Calculated properties

Within r2SCAN, F in an interstitial position (F$_{i}$) in B-tantala (remark: the guest may have taken a host atom's site) is found to have a shortest F–Ta bond length, q = +3 of 1.97 Å, a shortest F–Ta bond length, q = +2 of 1.97 Å and a shortest F–Ta bond length, q = +1 of 1.98 Å.